At the LDA level, ordered Mg0.5Cd0.5Se (P3m1) shows a calculated band gap of 1.16 eV.
According to MACE-MPA-0 (machine-learned potential), SbSe10Ta3 (P4mm) has a volume of 44.2 Å³/atom.